{"compound": "Cu5Ag2", "space_group": "I4/mmm, tetragonal", "method": "r2SCAN", "density of states at the Fermi level [per eV per atom]": 0.28}
{"compound": "Ba2RhAuZn6", "space_group": "Fm-3m", "method": "r2SCAN", "density of states at the Fermi level [per eV per atom]": 0.40}